Calculated properties

[r²SCAN+rVV10] tetragonal PtTe (#84), (110) slab: surface energy = 0.96 J/m2
[r²SCAN] orthorhombic Ga3Mn2 (#65), (170) slab: surface energy = 1.07 J/m2